DFT results

Ta₄V₆GeSi [P3̄m1] was studied in PET-OMAD-S (machine-learned potential), where its B_0 equals 189 GPa.
Within vdW-DF-cx, Ag₃PS₄ (silver thiophosphate) [P4̄3m] is found to have a B_0 of 61 GPa.
Within r²SCAN, Hf₂OsIn [P4/mmm] (on the lattice of Hf2FeIn) is found to have a B_0 of 174 GPa.
Within r²SCAN+rVV10, VSTe [P2/m] is found to have a B_0 of 32 GPa.
Within rigid-ion Morse (force field), MgCoO₂ [Pmmm] is found to have a B_0 of 163 GPa.
RbCdCl₂Br [P4/mmm] (on the lattice of CsCdCl2Br) was studied in GGA-PBEsol, where its B_0 equals 30 GPa.
Pt2Pb5 [R-3m] (on the lattice of Pt2Sn5) was studied in r²SCAN, where its B_0 equals 127 GPa.
Within r²SCAN, LaCr₂AlO₆ [R3] (remark: not the ground state) is found to have a B_0 of 197 GPa.